DFT results

transition-state theory on ωB97M-V//r²SCAN+rVV10 gives the reaction C5H9O2* + H* → tBuCOOH at a full inhibitor layer of pivalic acid (bound by tBuCOOH + OH* → C5H9O2* + H2O; 2.8 per nm²) on a-SiO2 (4.1 OH/nm²) (in-plane cell area 1.45 nm²) (remark: r2SCAN+rVV10 missed its lab check on layers' densities and losses; an approximate top, which may be no true saddle; an unconfirmed saddle; one patch of a glass that a learned potential made; the saddle covers only part of the step; the slab has a lower form; with estimated vibrations) a Arrhenius activation energy of the forward reaction (250 °C) of 1.23 eV, a log10 of the rate constant of the forward reaction in s⁻¹ (250 °C) of 1.3 and a log10 of the reverse rate constant in s⁻¹ (250 °C) of 11.5.

transition-state theory on rev-vdW-DF2//r²SCAN+rVV10 gives the reaction C4H10N* + H* → BuNH2 at a full inhibitor layer of butylamine (bound by BuNH2 + OH* → C4H10N* + H2O; 4.2 per nm²) on a-HfO2 (6.7 OH/nm²) (in-plane cell area 1.19 nm²) (remark: r2SCAN+rVV10 missed its lab check on layers' densities and losses; one patch of a glass that a learned potential made) a Arrhenius activation energy of the forward reaction (250 °C) of 0.57 eV, a log10 of the rate constant of the forward reaction in s⁻¹ (250 °C) of 7.1, a log10 of the reverse rate constant in s⁻¹ (250 °C) of 8.9, a Arrhenius activation energy of desorption of the gaseous product (250 °C) of 0.69 eV and a log10 of the rate constant of desorption of the gaseous product in s⁻¹ (250 °C) of 11.4.

transition-state theory on rev-vdW-DF2//r²SCAN+rVV10 predicts that the reaction C2H2N3* + H* → triazole at a full inhibitor layer of 1,2,4-triazole (bound by triazole + NH2* → C2H2N3* + NH3; 3.4 per nm²) on a-Si3N4 surface bearing 4.3 NH2 groups and 4.3 NH groups per nm² (in-plane cell area 1.16 nm²) (remark: r2SCAN+rVV10 missed its lab check on layers' densities and losses; a higher saddle may lie on the way; its edge-sharing tetrahedra may be unusually reactive; one patch of a glass that a learned potential made; the slab has a lower form) has a Arrhenius activation energy of the forward reaction (250 °C) of 1.62 eV and a log10 of the rate constant of the forward reaction in s⁻¹ (250 °C) of -3.1.

transition-state theory on HSE06-D3(BJ)//r²SCAN+rVV10 predicts that the reaction C3H9OSi* + H* → C3H10OSi at a full inhibitor layer of (dimethylamino)trimethylsilane (bound by SiMe3(NMe2) + H* → SiC3H9* + C2H7N; 2.7 per nm²) on a-Al2O3 (7.2 OH/nm²) (in-plane cell area 1.11 nm²) (remark: r2SCAN+rVV10 missed its lab check on layers' densities and losses; one patch of a glass that a learned potential made; the slab has a lower form) has a Arrhenius activation energy of the forward reaction (250 °C) of 0.53 eV, a log10 of the rate constant of the forward reaction in s⁻¹ (250 °C) of 7.8, a log10 of the reverse rate constant in s⁻¹ (250 °C) of 12.5, a Arrhenius activation energy of desorption of the gaseous product (250 °C) of 1.09 eV and a log10 of the rate constant of desorption of the gaseous product in s⁻¹ (250 °C) of 8.6.

transition-state theory on optB88-vdW//r²SCAN+rVV10 predicts that the reaction CHO2* → H* + CO2 at a full inhibitor layer of HCOOH (bound by HCOOH → CHO2* + ½ H2; 7.2 per nm²) on Mo(110) (clean surface) (in-plane cell area 1.54 nm²) (remark: r2SCAN+rVV10 missed its lab check on layers' densities and losses; a higher saddle may lie on the way) has a Arrhenius activation energy of the forward reaction (250 °C) of 1.43 eV, a log10 of the rate constant of the forward reaction in s⁻¹ (250 °C) of -0.1 and a log10 of the reverse rate constant in s⁻¹ (250 °C) of 7.3.